Computed values

PBE run on V₅W₅Si₆ (Cm, monoclinic) finished: highest spin moment of any atom = 0.000 μ_B